Relaxed structures from a DFT study of these cases:
- a 2-atom Nb cluster on bare Si(100), with buckled dimers (p(2×2))
- a single Nb adatom on bare Si(100), with buckled dimers (p(2×2))
- a 3-atom Nb cluster on bare Si(100), with buckled dimers (p(2×2))
- a 4-atom Nb cluster on bare Si(100), with buckled dimers (p(2×2))
- a 5-atom Nb cluster on bare Si(100), with buckled dimers (p(2×2))
- a 6-atom Nb cluster on bare Si(100), with buckled dimers (p(2×2))

They can include metastable forms and reference structures, such as a clean host or a free molecule. Learned potentials proposed many of the starting structures, and made any amorphous part.

A slab (H16NbSi56, net moment 1 μB), relaxed in r2SCAN+rVV10 with the first 32 atoms held:
73
Lattice="10.8715 0 0 0 10.8715 0 0 0 27.7" pbc="T T F"
H 0.814 0.798 2.007
H 6.227 0.815 2
H 1.92 1.904 2.007
H 7.338 1.927 2
H 3.515 3.532 2.007
H 8.969 3.509 2
H 4.622 4.638 2.007
H 10.08 4.621 2
H 6.25 6.233 2.007
H 0.791 6.251 2
H 7.356 7.34 2.007
H 1.903 7.362 2
H 3.533 8.945 2
H 8.951 8.968 2.007
H 4.644 10.056 2
H 10.057 10.074 2.007
Si 0 0 2.928
Si 5.436 0 2.928
Si 2.718 2.718 2.928
Si 8.154 2.718 2.928
Si 0 5.436 2.928
Si 5.436 5.436 2.928
Si 2.718 8.154 2.928
Si 8.154 8.154 2.928
Si 4.077 1.359 4.287
Si 9.513 1.359 4.287
Si 1.359 4.077 4.287
Si 6.795 4.077 4.287
Si 4.077 6.795 4.287
Si 9.513 6.795 4.287
Si 1.359 9.513 4.287
Si 6.795 9.513 4.287
Si 8.128 0.034 5.635
Si 8.179 5.403 5.635
Si 0.042 8.115 5.634
Si 5.394 8.193 5.634
Si 5.474 2.681 5.651
Si 10.834 2.755 5.651
Si 2.705 5.445 5.651
Si 2.731 10.863 5.651
Si 1.339 1.371 6.925
Si 4.097 4.065 6.925
Si 6.775 6.787 6.863
Si 9.533 9.521 6.863
Si 6.81 1.352 7.115
Si 9.498 4.085 7.115
Si 1.357 6.771 7.097
Si 4.079 9.537 7.097
Si 8.154 8.154 8.102
Si 10.83 0.011 8.233
Si 5.478 5.426 8.233
Si 2.718 2.718 8.252
Si 5.441 0.001 8.536
Si 8.154 2.718 8.536
Si 10.866 5.435 8.536
Si 2.718 8.154 8.467
Si 9.378 6.936 9.632
Si 6.93 9.372 9.632
Si 4.163 6.733 9.706
Si 1.273 9.575 9.706
Si 9.644 1.318 9.774
Si 4.09 1.517 9.793
Si 1.346 3.92 9.793
Si 6.663 4.118 9.774
Si 2.018 0.763 10.511
Si 3.419 4.673 10.511
Si 7.697 5.806 11.041
Si 8.61 10.503 11.041
Si 5.824 7.668 11.054
Si 10.484 8.64 11.053
Si 0.408 2.277 11.225
Si 5.028 3.159 11.225
Nb 8.154 8.154 11.627

A slab (H16NbSi56), relaxed in PBEsol with the first 32 atoms held:
73
Lattice="10.8715 0 0 0 10.8715 0 0 0 27.7" pbc="T T F"
H 0.814 0.798 2.007
H 6.227 0.815 2
H 1.92 1.904 2.007
H 7.338 1.927 2
H 3.515 3.532 2.007
H 8.969 3.509 2
H 4.622 4.638 2.007
H 10.08 4.621 2
H 6.25 6.233 2.007
H 0.791 6.251 2
H 7.356 7.34 2.007
H 1.903 7.362 2
H 3.533 8.945 2
H 8.951 8.968 2.007
H 4.644 10.056 2
H 10.057 10.074 2.007
Si 0 0 2.928
Si 5.436 0 2.928
Si 2.718 2.718 2.928
Si 8.154 2.718 2.928
Si 0 5.436 2.928
Si 5.436 5.436 2.928
Si 2.718 8.154 2.928
Si 8.154 8.154 2.928
Si 4.077 1.359 4.287
Si 9.513 1.359 4.287
Si 1.359 4.077 4.287
Si 6.795 4.077 4.287
Si 4.077 6.795 4.287
Si 9.513 6.795 4.287
Si 1.359 9.513 4.287
Si 6.795 9.513 4.287
Si 8.138 0.013 5.645
Si 5.466 2.696 5.635
Si 10.841 2.741 5.635
Si 2.713 5.444 5.63
Si 8.17 5.423 5.645
Si 0.012 8.134 5.647
Si 5.424 8.174 5.647
Si 2.723 10.864 5.63
Si 1.344 1.363 6.919
Si 4.093 4.074 6.919
Si 6.799 6.797 6.949
Si 9.508 9.511 6.949
Si 1.371 6.779 7.042
Si 4.065 9.529 7.042
Si 6.818 1.376 7.067
Si 9.489 4.061 7.067
Si 10.848 0.02 8.242
Si 2.718 2.718 8.241
Si 5.46 5.416 8.243
Si 8.154 8.153 8.265
Si 5.351 0.091 8.415
Si 0.085 5.346 8.415
Si 2.718 8.154 8.414
Si 8.154 2.718 8.502
Si 9.55 6.79 9.578
Si 6.76 9.52 9.576
Si 9.676 1.378 9.746
Si 6.633 4.058 9.747
Si 4.115 6.731 9.674
Si 1.322 9.577 9.674
Si 4.079 1.547 9.791
Si 1.357 3.889 9.791
Si 1.993 0.784 10.426
Si 3.443 4.652 10.428
Si 7.639 5.787 10.939
Si 8.667 10.522 10.938
Si 5.766 7.684 10.988
Si 10.541 8.629 10.99
Nb 8.153 8.154 11.085
Si 0.399 2.284 11.273
Si 5.037 3.152 11.274

A slab (H16NbSi56, net moment 1 μB), relaxed in rev-vdW-DF2 with the first 32 atoms held:
73
Lattice="10.8715 0 0 0 10.8715 0 0 0 27.7" pbc="T T F"
H 0.814 0.798 2.007
H 6.227 0.815 2
H 1.92 1.904 2.007
H 7.338 1.927 2
H 3.515 3.532 2.007
H 8.969 3.509 2
H 4.622 4.638 2.007
H 10.08 4.621 2
H 6.25 6.233 2.007
H 0.791 6.251 2
H 7.356 7.34 2.007
H 1.903 7.362 2
H 3.533 8.945 2
H 8.951 8.968 2.007
H 4.644 10.056 2
H 10.057 10.074 2.007
Si 0 0 2.928
Si 5.436 0 2.928
Si 2.718 2.718 2.928
Si 8.154 2.718 2.928
Si 0 5.436 2.928
Si 5.436 5.436 2.928
Si 2.718 8.154 2.928
Si 8.154 8.154 2.928
Si 4.077 1.359 4.287
Si 9.513 1.359 4.287
Si 1.359 4.077 4.287
Si 6.795 4.077 4.287
Si 4.077 6.795 4.287
Si 9.513 6.795 4.287
Si 1.359 9.513 4.287
Si 6.795 9.513 4.287
Si 8.127 0.035 5.644
Si 8.181 5.402 5.644
Si 0.043 8.114 5.644
Si 5.393 8.194 5.643
Si 5.471 2.683 5.663
Si 10.836 2.753 5.664
Si 2.707 5.443 5.661
Si 2.729 10.865 5.662
Si 6.774 6.785 6.878
Si 9.534 9.523 6.878
Si 1.341 1.37 6.953
Si 4.095 4.066 6.953
Si 6.809 1.351 7.132
Si 9.499 4.085 7.132
Si 1.356 6.769 7.112
Si 4.08 9.539 7.112
Si 8.154 8.154 8.122
Si 10.828 0.008 8.264
Si 2.718 2.718 8.291
Si 5.48 5.429 8.264
Si 2.718 8.154 8.484
Si 5.438 0.004 8.564
Si 8.154 2.718 8.557
Si 10.87 5.433 8.564
Si 4.157 6.738 9.739
Si 9.377 6.939 9.662
Si 6.93 9.368 9.662
Si 1.279 9.57 9.739
Si 9.646 1.327 9.808
Si 4.096 1.52 9.84
Si 1.34 3.917 9.84
Si 6.662 4.11 9.808
Si 2.015 0.763 10.564
Si 3.421 4.673 10.564
Si 7.71 5.789 11.092
Si 5.805 7.682 11.112
Si 10.502 8.626 11.112
Si 8.598 10.519 11.092
Si 0.388 2.287 11.311
Si 5.048 3.149 11.311
Nb 8.154 8.154 11.671

A slab (H16Nb2Si56), relaxed in r2SCAN+rVV10 with the first 32 atoms held:
74
Lattice="10.8715 0 0 0 10.8715 0 0 0 27.7" pbc="T T F"
H 0.814 0.798 2.007
H 6.227 0.815 2
H 1.92 1.904 2.007
H 7.338 1.927 2
H 3.515 3.532 2.007
H 8.969 3.509 2
H 4.622 4.638 2.007
H 10.08 4.621 2
H 6.25 6.233 2.007
H 0.791 6.251 2
H 7.356 7.34 2.007
H 1.903 7.362 2
H 3.533 8.945 2
H 8.951 8.968 2.007
H 4.644 10.056 2
H 10.057 10.074 2.007
Si 0 0 2.928
Si 5.436 0 2.928
Si 2.718 2.718 2.928
Si 8.154 2.718 2.928
Si 0 5.436 2.928
Si 5.436 5.436 2.928
Si 2.718 8.154 2.928
Si 8.154 8.154 2.928
Si 4.077 1.359 4.287
Si 9.513 1.359 4.287
Si 1.359 4.077 4.287
Si 6.795 4.077 4.287
Si 4.077 6.795 4.287
Si 9.513 6.795 4.287
Si 1.359 9.513 4.287
Si 6.795 9.513 4.287
Si 8.141 0.021 5.643
Si 5.461 2.701 5.643
Si 10.847 2.749 5.65
Si 0.025 8.123 5.65
Si 5.412 8.171 5.642
Si 2.731 10.852 5.642
Si 8.181 5.415 5.65
Si 2.692 5.457 5.65
Si 1.353 1.357 6.918
Si 4.083 4.08 6.918
Si 6.79 6.793 6.918
Si 9.519 9.515 6.918
Si 6.847 1.408 7.074
Si 9.524 4.091 7.096
Si 1.349 6.781 7.096
Si 4.024 9.463 7.071
Si 0 0.001 8.236
Si 2.715 2.722 8.226
Si 5.436 5.436 8.236
Si 8.158 8.151 8.226
Si 5.434 10.87 8.366
Si 8.19 2.754 8.534
Si 0.001 5.436 8.538
Si 2.683 8.119 8.533
Si 9.604 1.264 9.748
Si 4.009 1.429 9.704
Si 6.7 4.168 9.748
Si 4.174 6.707 9.748
Si 6.865 9.445 9.704
Si 1.271 9.61 9.748
Si 1.457 3.981 9.777
Si 9.417 6.892 9.777
Si 0.619 2.104 10.903
Si 3.334 4.82 10.903
Si 7.54 6.054 10.904
Si 10.255 8.77 10.903
Si 2.301 0.388 11.102
Nb 6.262 0.827 11.079
Si 5.05 3.138 11.101
Si 5.824 7.736 11.102
Nb 4.614 10.049 11.07
Si 8.574 10.486 11.102

A slab (H16Nb2Si56), relaxed in r2SCAN+rVV10 with the first 32 atoms held:
74
Lattice="10.8715 0 0 0 10.8715 0 0 0 27.7" pbc="T T F"
H 0.814 0.798 2.007
H 6.227 0.815 2
H 1.92 1.904 2.007
H 7.338 1.927 2
H 3.515 3.532 2.007
H 8.969 3.509 2
H 4.622 4.638 2.007
H 10.08 4.621 2
H 6.25 6.233 2.007
H 0.791 6.251 2
H 7.356 7.34 2.007
H 1.903 7.362 2
H 3.533 8.945 2
H 8.951 8.968 2.007
H 4.644 10.056 2
H 10.057 10.074 2.007
Si 0 0 2.928
Si 5.436 0 2.928
Si 2.718 2.718 2.928
Si 8.154 2.718 2.928
Si 0 5.436 2.928
Si 5.436 5.436 2.928
Si 2.718 8.154 2.928
Si 8.154 8.154 2.928
Si 4.077 1.359 4.287
Si 9.513 1.359 4.287
Si 1.359 4.077 4.287
Si 6.795 4.077 4.287
Si 4.077 6.795 4.287
Si 9.513 6.795 4.287
Si 1.359 9.513 4.287
Si 6.795 9.513 4.287
Si 8.142 0.019 5.641
Si 5.459 2.701 5.64
Si 10.846 2.749 5.647
Si 8.181 5.414 5.647
Si 2.691 5.458 5.647
Si 0.026 8.123 5.647
Si 5.413 8.17 5.64
Si 2.73 10.853 5.64
Si 1.35 1.357 6.918
Si 4.083 4.083 6.918
Si 6.789 6.79 6.918
Si 9.522 9.515 6.918
Si 6.849 1.41 7.07
Si 9.525 4.093 7.1
Si 1.347 6.779 7.1
Si 4.022 9.462 7.068
Si 0 0 8.238
Si 2.712 2.725 8.22
Si 5.436 5.436 8.238
Si 8.16 8.148 8.22
Si 5.435 -0.001 8.355
Si 8.19 2.754 8.534
Si 0 5.436 8.542
Si 2.683 8.118 8.534
Si 3.999 1.438 9.697
Si 6.874 9.435 9.697
Si 9.606 1.264 9.753
Si 1.46 3.977 9.78
Si 6.7 4.17 9.753
Si 4.173 6.704 9.753
Si 9.413 6.896 9.78
Si 1.268 9.609 9.753
Si 0.626 2.097 10.899
Si 3.34 4.813 10.899
Si 7.533 6.061 10.9
Si 10.248 8.776 10.899
Nb 6.264 0.829 11.02
Nb 4.61 10.045 11.015
Si 2.302 0.385 11.107
Si 5.052 3.136 11.106
Si 5.821 7.738 11.107
Si 8.571 10.488 11.107

A slab (H16Nb2Si56), relaxed in r2SCAN+rVV10 with the first 32 atoms held:
74
Lattice="10.8715 0 0 0 10.8715 0 0 0 27.7" pbc="T T F"
H 0.814 0.798 2.007
H 6.227 0.815 2
H 1.92 1.904 2.007
H 7.338 1.927 2
H 3.515 3.532 2.007
H 8.969 3.509 2
H 4.622 4.638 2.007
H 10.08 4.621 2
H 6.25 6.233 2.007
H 0.791 6.251 2
H 7.356 7.34 2.007
H 1.903 7.362 2
H 3.533 8.945 2
H 8.951 8.968 2.007
H 4.644 10.056 2
H 10.057 10.074 2.007
Si 0 0 2.928
Si 5.436 0 2.928
Si 2.718 2.718 2.928
Si 8.154 2.718 2.928
Si 0 5.436 2.928
Si 5.436 5.436 2.928
Si 2.718 8.154 2.928
Si 8.154 8.154 2.928
Si 4.077 1.359 4.287
Si 9.513 1.359 4.287
Si 1.359 4.077 4.287
Si 6.795 4.077 4.287
Si 4.077 6.795 4.287
Si 9.513 6.795 4.287
Si 1.359 9.513 4.287
Si 6.795 9.513 4.287
Si 8.17 0.003 5.646
Si 5.428 2.7 5.643
Si 10.843 2.747 5.642
Si 2.715 5.42 5.646
Si 8.15 5.44 5.642
Si 0.018 8.162 5.643
Si 5.423 8.167 5.644
Si 2.746 10.844 5.646
Si 1.359 1.36 6.906
Si 6.789 1.345 7.013
Si 4.048 4.032 6.997
Si 1.373 6.801 7.013
Si 6.785 6.805 6.975
Si 9.558 9.542 6.997
Si 9.487 4.103 7.054
Si 4.092 9.498 7.079
Si 0.068 0.075 8.3
Si 2.644 2.65 8.3
Si 5.389 5.432 8.287
Si 8.158 8.201 8.287
Si 8.041 2.781 8.398
Si 10.809 5.548 8.398
Si 2.786 8.045 8.44
Si 5.545 10.804 8.441
Si 9.438 1.422 9.638
Si 1.296 4.151 9.638
Si 4.127 1.294 9.667
Si 1.424 9.463 9.667
Si 6.628 4.093 9.79
Si 4.163 6.684 9.835
Si 9.497 6.961 9.79
Si 6.906 9.427 9.835
Si 7.404 6.186 10.517
Nb 0.272 0.304 11.024
Nb 2.414 2.446 11.024
Si 10.715 2.874 11.082
Si 4.894 3.177 11.118
Si 3.147 4.929 11.093
Si 10.414 8.695 11.119
Si 8.661 10.441 11.093
Si 2.848 10.742 11.132
Si 5.833 7.757 11.189

A slab (H16Nb2Si56), relaxed in PBEsol with the first 32 atoms held:
74
Lattice="10.8715 0 0 0 10.8715 0 0 0 27.7" pbc="T T F"
H 0.814 0.798 2.007
H 6.227 0.815 2
H 1.92 1.904 2.007
H 7.338 1.927 2
H 3.515 3.532 2.007
H 8.969 3.509 2
H 4.622 4.638 2.007
H 10.08 4.621 2
H 6.25 6.233 2.007
H 0.791 6.251 2
H 7.356 7.34 2.007
H 1.903 7.362 2
H 3.533 8.945 2
H 8.951 8.968 2.007
H 4.644 10.056 2
H 10.057 10.074 2.007
Si 0 0 2.928
Si 5.436 0 2.928
Si 2.718 2.718 2.928
Si 8.154 2.718 2.928
Si 0 5.436 2.928
Si 5.436 5.436 2.928
Si 2.718 8.154 2.928
Si 8.154 8.154 2.928
Si 4.077 1.359 4.287
Si 9.513 1.359 4.287
Si 1.359 4.077 4.287
Si 6.795 4.077 4.287
Si 4.077 6.795 4.287
Si 9.513 6.795 4.287
Si 1.359 9.513 4.287
Si 6.795 9.513 4.287
Si 8.145 0.015 5.638
Si 5.455 2.704 5.637
Si 10.84 2.754 5.641
Si 8.185 5.409 5.642
Si 2.687 5.463 5.642
Si 0.032 8.118 5.641
Si 5.417 8.168 5.637
Si 2.727 10.857 5.638
Si 1.341 1.363 6.91
Si 4.077 4.09 6.91
Si 6.795 6.782 6.91
Si 9.53 9.509 6.91
Si 6.857 1.418 7.056
Si 9.524 4.091 7.099
Si 1.348 6.781 7.099
Si 4.015 9.454 7.056
Si 0 0 8.232
Si 2.688 2.748 8.21
Si 5.436 5.436 8.23
Si 8.184 8.124 8.21
Si 5.436 0 8.312
Si 8.184 2.749 8.53
Si 0 5.436 8.534
Si 2.688 8.123 8.53
Si 9.58 1.246 9.741
Si 3.977 1.459 9.66
Si 6.684 4.148 9.741
Si 4.188 6.724 9.741
Si 6.895 9.413 9.66
Si 1.292 9.626 9.741
Si 1.447 3.991 9.784
Si 9.425 6.881 9.784
Nb 6.275 0.838 10.819
Si 0.642 2.06 10.823
Si 3.374 4.796 10.836
Si 7.498 6.076 10.835
Si 10.23 8.813 10.823
Nb 4.598 10.034 10.819
Si 2.324 0.395 11.109
Si 5.044 3.113 11.106
Si 5.828 7.759 11.106
Si 8.548 10.478 11.109

A slab (H16Nb2Si56), relaxed in rev-vdW-DF2 with the first 32 atoms held:
74
Lattice="10.8715 0 0 0 10.8715 0 0 0 27.7" pbc="T T F"
H 0.814 0.798 2.007
H 6.227 0.815 2
H 1.92 1.904 2.007
H 7.338 1.927 2
H 3.515 3.532 2.007
H 8.969 3.509 2
H 4.622 4.638 2.007
H 10.08 4.621 2
H 6.25 6.233 2.007
H 0.791 6.251 2
H 7.356 7.34 2.007
H 1.903 7.362 2
H 3.533 8.945 2
H 8.951 8.968 2.007
H 4.644 10.056 2
H 10.057 10.074 2.007
Si 0 0 2.928
Si 5.436 0 2.928
Si 2.718 2.718 2.928
Si 8.154 2.718 2.928
Si 0 5.436 2.928
Si 5.436 5.436 2.928
Si 2.718 8.154 2.928
Si 8.154 8.154 2.928
Si 4.077 1.359 4.287
Si 9.513 1.359 4.287
Si 1.359 4.077 4.287
Si 6.795 4.077 4.287
Si 4.077 6.795 4.287
Si 9.513 6.795 4.287
Si 1.359 9.513 4.287
Si 6.795 9.513 4.287
Si 8.141 0.017 5.652
Si 5.457 2.701 5.651
Si 10.845 2.751 5.655
Si 8.182 5.414 5.656
Si 2.69 5.458 5.656
Si 0.027 8.121 5.655
Si 5.415 8.171 5.651
Si 2.731 10.856 5.652
Si 1.348 1.361 6.938
Si 4.08 4.084 6.938
Si 6.793 6.789 6.938
Si 9.524 9.511 6.938
Si 6.847 1.408 7.089
Si 9.522 4.09 7.115
Si 1.35 6.782 7.115
Si 4.025 9.464 7.087
Si 0 0 8.261
Si 2.71 2.726 8.258
Si 5.436 5.436 8.261
Si 8.162 8.146 8.258
Si 5.435 0 8.399
Si 8.185 2.749 8.558
Si 0 5.436 8.559
Si 2.687 8.123 8.557
Si 3.996 1.441 9.743
Si 6.877 9.432 9.743
Si 9.595 1.259 9.783
Si 1.449 3.989 9.825
Si 6.695 4.16 9.783
Si 4.177 6.713 9.783
Si 9.423 6.884 9.825
Si 1.278 9.614 9.783
Si 0.611 2.102 10.94
Si 3.334 4.828 10.943
Si 7.538 6.045 10.943
Si 10.262 8.771 10.94
Nb 4.604 10.041 11.049
Nb 6.269 0.833 11.052
Si 2.296 0.388 11.164
Si 5.048 3.142 11.163
Si 5.824 7.731 11.163
Si 8.577 10.485 11.164

A slab (H16Nb3Si56, net moment 1 μB), relaxed in r2SCAN+rVV10 with the first 32 atoms held:
75
Lattice="10.8715 0 0 0 10.8715 0 0 0 27.7" pbc="T T F"
H 0.814 0.798 2.007
H 6.227 0.815 2
H 1.92 1.904 2.007
H 7.338 1.927 2
H 3.515 3.532 2.007
H 8.969 3.509 2
H 4.622 4.638 2.007
H 10.08 4.621 2
H 6.25 6.233 2.007
H 0.791 6.251 2
H 7.356 7.34 2.007
H 1.903 7.362 2
H 3.533 8.945 2
H 8.951 8.968 2.007
H 4.644 10.056 2
H 10.057 10.074 2.007
Si 0 0 2.928
Si 5.436 0 2.928
Si 2.718 2.718 2.928
Si 8.154 2.718 2.928
Si 0 5.436 2.928
Si 5.436 5.436 2.928
Si 2.718 8.154 2.928
Si 8.154 8.154 2.928
Si 4.077 1.359 4.287
Si 9.513 1.359 4.287
Si 1.359 4.077 4.287
Si 6.795 4.077 4.287
Si 4.077 6.795 4.287
Si 9.513 6.795 4.287
Si 1.359 9.513 4.287
Si 6.795 9.513 4.287
Si 0.011 2.719 5.639
Si 5.411 2.72 5.639
Si 2.694 5.464 5.647
Si 8.147 5.465 5.64
Si 5.404 8.183 5.647
Si 8.158 10.854 5.636
Si 0.033 8.124 5.657
Si 2.744 10.843 5.658
Si 1.379 1.348 6.944
Si 4.035 4.084 6.941
Si 6.786 6.842 6.942
Si 9.53 9.492 6.944
Si 6.699 1.264 6.979
Si 9.608 4.183 6.986
Si 1.431 6.845 7.111
Si 4.029 9.448 7.113
Si 8.095 2.772 8.094
Si 5.402 5.472 8.204
Si 0.133 10.742 8.243
Si 2.718 2.707 8.286
Si 8.169 8.154 8.287
Si 0.073 5.51 8.504
Si 5.364 10.801 8.515
Si 2.729 8.147 8.681
Si 9.596 1.268 9.429
Si 6.683 4.189 9.612
Si 3.953 1.395 9.797
Si 1.411 3.959 9.808
Si 9.488 6.921 9.795
Si 6.923 9.466 9.812
Si 4.222 6.643 9.861
Si 1.268 9.607 9.922
Nb 7.025 1.54 10.017
Nb 9.356 3.854 10.013
Si 0.448 2.055 11.021
Si 3.346 4.735 11.039
Si 6.142 7.517 11.013
Si 8.829 10.416 11.033
Si 5.169 3.094 11.074
Si 7.794 5.701 11.075
Si 2.277 0.477 11.275
Si 10.408 8.588 11.275
Nb 8.898 1.968 11.845

A slab (H16Nb3Si56, net moment 1 μB), relaxed in r2SCAN+rVV10 with the first 32 atoms held:
75
Lattice="10.8715 0 0 0 10.8715 0 0 0 27.7" pbc="T T F"
H 0.814 0.798 2.007
H 6.227 0.815 2
H 1.92 1.904 2.007
H 7.338 1.927 2
H 3.515 3.532 2.007
H 8.969 3.509 2
H 4.622 4.638 2.007
H 10.08 4.621 2
H 6.25 6.233 2.007
H 0.791 6.251 2
H 7.356 7.34 2.007
H 1.903 7.362 2
H 3.533 8.945 2
H 8.951 8.968 2.007
H 4.644 10.056 2
H 10.057 10.074 2.007
Si 0 0 2.928
Si 5.436 0 2.928
Si 2.718 2.718 2.928
Si 8.154 2.718 2.928
Si 0 5.436 2.928
Si 5.436 5.436 2.928
Si 2.718 8.154 2.928
Si 8.154 8.154 2.928
Si 4.077 1.359 4.287
Si 9.513 1.359 4.287
Si 1.359 4.077 4.287
Si 6.795 4.077 4.287
Si 4.077 6.795 4.287
Si 9.513 6.795 4.287
Si 1.359 9.513 4.287
Si 6.795 9.513 4.287
Si 2.732 0.01 5.64
Si 2.725 5.425 5.64
Si 10.869 8.141 5.621
Si 8.127 0.025 5.65
Si 5.471 2.677 5.653
Si 10.839 2.745 5.653
Si 8.18 5.407 5.658
Si 5.442 8.161 5.651
Si 1.359 1.385 6.933
Si 4.101 4.048 6.936
Si 9.507 9.519 6.915
Si 1.278 6.711 6.995
Si 6.825 6.793 6.951
Si 4.158 9.598 7.035
Si 6.82 1.368 7.122
Si 9.46 4.023 7.114
Si 2.561 8.29 8.108
Si 10.751 0.125 8.218
Si 5.506 5.374 8.242
Si 2.744 2.696 8.264
Si 8.17 8.177 8.263
Si 10.852 5.375 8.478
Si 5.496 0.016 8.576
Si 8.134 2.698 8.624
Si 1.192 9.65 9.543
Si 1.509 4.04 9.746
Si 9.526 6.915 9.731
Si 4.044 1.482 9.802
Si 6.967 9.444 9.826
Si 9.504 1.206 9.861
Si 6.6 4.057 9.879
Si 4.401 6.53 9.876
Nb 3.733 8.989 10.24
Nb 1.895 7.122 10.327
Si 7.494 6.098 10.665
Si 0.534 2.205 10.885
Si 2.219 0.471 11.002
Si 10.385 8.71 11.079
Si 3.207 4.95 11.177
Si 5.964 7.727 11.239
Si 8.571 10.409 11.343
Si 4.887 3.154 11.365
Nb 1.821 9.08 12.074

A slab (H16Nb3Si56, net moment 1 μB), relaxed in r2SCAN+rVV10 with the first 32 atoms held:
75
Lattice="10.8715 0 0 0 10.8715 0 0 0 27.7" pbc="T T F"
H 0.814 0.798 2.007
H 6.227 0.815 2
H 1.92 1.904 2.007
H 7.338 1.927 2
H 3.515 3.532 2.007
H 8.969 3.509 2
H 4.622 4.638 2.007
H 10.08 4.621 2
H 6.25 6.233 2.007
H 0.791 6.251 2
H 7.356 7.34 2.007
H 1.903 7.362 2
H 3.533 8.945 2
H 8.951 8.968 2.007
H 4.644 10.056 2
H 10.057 10.074 2.007
Si 0 0 2.928
Si 5.436 0 2.928
Si 2.718 2.718 2.928
Si 8.154 2.718 2.928
Si 0 5.436 2.928
Si 5.436 5.436 2.928
Si 2.718 8.154 2.928
Si 8.154 8.154 2.928
Si 4.077 1.359 4.287
Si 9.513 1.359 4.287
Si 1.359 4.077 4.287
Si 6.795 4.077 4.287
Si 4.077 6.795 4.287
Si 9.513 6.795 4.287
Si 1.359 9.513 4.287
Si 6.795 9.513 4.287
Si 0.013 2.717 5.637
Si 5.412 2.72 5.635
Si 2.693 5.466 5.647
Si 8.148 5.463 5.637
Si 5.404 8.182 5.646
Si 8.16 10.852 5.635
Si 0.034 8.122 5.656
Si 2.747 10.843 5.656
Si 1.384 1.348 6.946
Si 4.04 4.088 6.941
Si 6.783 6.837 6.942
Si 9.529 9.487 6.946
Si 6.705 1.269 6.975
Si 9.609 4.181 6.982
Si 1.429 6.844 7.119
Si 4.034 9.453 7.118
Si 8.089 2.779 8.096
Si 5.408 5.466 8.21
Si 0.121 10.754 8.243
Si 2.719 2.714 8.28
Si 8.161 8.155 8.283
Si 0.067 5.507 8.502
Si 5.371 10.809 8.512
Si 2.73 8.152 8.682
Si 9.586 1.274 9.441
Si 6.688 4.184 9.637
Si 3.956 1.409 9.788
Si 1.414 3.965 9.802
Si 9.467 6.913 9.787
Si 6.911 9.456 9.811
Si 4.227 6.646 9.865
Si 1.256 9.617 9.92
Nb 7.016 1.537 10.031
Nb 9.347 3.854 10.021
Si 0.438 2.082 11.017
Si 3.351 4.737 11.013
Si 6.141 7.513 11.011
Si 8.794 10.428 11.031
Si 5.171 3.093 11.091
Si 7.79 5.693 11.092
Si 2.253 0.506 11.233
Si 10.374 8.613 11.233
Nb 8.894 1.974 11.855

A slab (H16Nb3Si56, net moment 1 μB), relaxed in r2SCAN+rVV10 with the first 32 atoms held:
75
Lattice="10.8715 0 0 0 10.8715 0 0 0 27.7" pbc="T T F"
H 0.814 0.798 2.007
H 6.227 0.815 2
H 1.92 1.904 2.007
H 7.338 1.927 2
H 3.515 3.532 2.007
H 8.969 3.509 2
H 4.622 4.638 2.007
H 10.08 4.621 2
H 6.25 6.233 2.007
H 0.791 6.251 2
H 7.356 7.34 2.007
H 1.903 7.362 2
H 3.533 8.945 2
H 8.951 8.968 2.007
H 4.644 10.056 2
H 10.057 10.074 2.007
Si 0 0 2.928
Si 5.436 0 2.928
Si 2.718 2.718 2.928
Si 8.154 2.718 2.928
Si 0 5.436 2.928
Si 5.436 5.436 2.928
Si 2.718 8.154 2.928
Si 8.154 8.154 2.928
Si 4.077 1.359 4.287
Si 9.513 1.359 4.287
Si 1.359 4.077 4.287
Si 6.795 4.077 4.287
Si 4.077 6.795 4.287
Si 9.513 6.795 4.287
Si 1.359 9.513 4.287
Si 6.795 9.513 4.287
Si 8.137 0.029 5.635
Si 5.467 2.704 5.639
Si 2.698 5.438 5.619
Si 0.001 8.145 5.632
Si 2.726 10.862 5.645
Si 10.826 2.759 5.665
Si 8.185 5.405 5.659
Si 5.453 8.141 5.654
Si 1.335 1.365 6.93
Si 4.086 4.085 6.903
Si 9.468 9.493 6.921
Si 1.283 6.721 7.015
Si 6.821 6.76 6.97
Si 4.118 9.531 7.023
Si 6.899 1.46 7.072
Si 9.505 4.101 7.154
Si 2.71 2.749 8.215
Si 10.81 10.866 8.24
Si 5.572 0.03 8.349
Si 5.466 5.373 8.262
Si 2.755 7.995 8.287
Si 8.164 8.131 8.296
Si 8.182 2.769 8.636
Si 10.833 5.478 8.583
Si 1.101 9.213 9.536
Si 4.182 1.519 9.627
Si 4.144 6.668 9.674
Si 6.879 9.469 9.723
Si 2.016 0.482 9.809
Si 9.664 1.284 9.85
Si 1.435 4.016 9.756
Si 6.607 4.126 9.904
Si 9.429 6.965 9.915
Nb 3.887 9.603 10.004
Si 3.275 4.866 10.919
Si 7.42 6.134 10.938
Si 8.733 10.296 10.933
Si 0.754 2.106 10.994
Si 5.676 7.865 11.056
Si 4.906 3.102 11.315
Si 10.451 8.645 11.324
Nb 2.126 9.609 11.894
Nb 3.012 1.164 11.958
